formula  system  theory  remark  total mass-weighted distortion ΔQ (+4/+3) [amu^½ Å]  maximum ionic displacement between the +4 and +3 charge states [Å]
monoclinic HfO2  S at the O position (S_O), O site, CN = 3 (Hf), d_avg = 2.08 Å, M = 0 μB (q = +4), 1 μB (q = +3), metastable at q = +3  HSE06  it has rearranged away from the named sites; the same atoms are lower as another defect; one charge is never the lowest (negative U)  5.35  0.58